With HSE06//r2SCAN+rVV10, we obtain for the removal of one surface atom as SiBr(g) on initially bare Si(100), with buckled dimers (p(2×2)), after adsorbing 3.4 HBr per nm² (1.18 nm² cell) (remark: not checked against measurements; an upper bound) a removal energy (at the easiest site found, with any ligands taken from the surface) of 6.17 eV.